DFT results

optB88-vdW//rev-vdW-DF2 predicts that MoF6 on Si-terminated tetragonal MoSi2(112) with 4.8 preadsorbed I atoms per nm² (surface cell area 1.24 nm²) (remark: the same calculation in rev-vdW-DF2 missed its lab check on clean surfaces; the surface itself rearranges; the layer rearranges into a higher form than its reference, and a lower one may exist; a ligand has nearly left the adsorbed molecule) has an adsorption energy ΔE_ads (exothermic negative) of -1.23 eV and a change in E_ads with respect to the pristine surface (positive = less strongly bound) of 1.46 eV.